First-principles data

Calculations on FrNa2AsTe4 (I-42m) with TASK yield a calculated electronic band gap of 1.14 eV.
Calculations on LuInO2F2 (Pc, no. 7) with DFT (PBEsol) yield a calculated electronic band gap of 2.08 eV.
With HISS, we obtain for Ti2Rh (I4/mmm, no. 139) (-2.4% biaxial strain in the (001) plane) a calculated electronic band gap of 0.00 eV. In experiments on unstrained Ti2Rh (phase not stated), the band gap is 0 eV (a metal, no gap).
Calculations on TiIrPt2 (P4/mmm, no. 123) with HSEsol yield a calculated electronic band gap of 0.00 eV.
Calculations on Be3Zn2Se5 (R3m) with r2SCAN meta-GGA yield a calculated electronic band gap of 2.71 eV.
Calculations on Mg5S3Se2 (Cm, no. 8) (+1.2% biaxial strain in the (001) plane) with DFT (PBEsol) yield a calculated electronic band gap of 2.74 eV.
With RS-DDH, we obtain for Hf2TiGeO8 (C222, no. 21) (on the lattice of Hf2SnGeO8) a calculated electronic band gap of 4.90 eV.
With HSE06 hybrid DFT, we obtain for SrLiAuGeS2Se2 (P1) a calculated electronic band gap of 1.81 eV.
With optB86b-vdW, we obtain for TaRhPtZn (I-4m2, no. 119) a calculated electronic band gap of 0.00 eV.
With HSE06 hybrid DFT, we obtain for GaBi (gallium bismuthide) (P4/nmm, no. 129) a calculated electronic band gap of 0.00 eV.
Calculations on Au4BP (P4/mmm, no. 123) with HSEsol yield a calculated electronic band gap of 0.00 eV.
Calculations on Al3PAsSb (P3m1, no. 156) (+2.4% biaxial strain in the (11-20) plane) with HSE06 hybrid DFT yield a calculated electronic band gap of 0.94 eV.
Calculations on Cu3Sn2S2 (R-3m) (on the lattice of Pd3Sn2S2) with DFT-LDA yield a calculated electronic band gap of 0.00 eV.
With WC, we obtain for LiSrBi (P4/nmm, no. 129) a calculated electronic band gap of 0.67 eV.
Calculations on ZnAlNO (Pmc2_1, no. 26) with revPBE0 yield a calculated electronic band gap of 4.21 eV.
Calculations on CdAs2 (cadmium diarsenide) (I4_122, no. 98) with B1WC yield a calculated electronic band gap of 0.99 eV. Experiment gives it a band gap of 1.0 eV (approximate value, crystalline).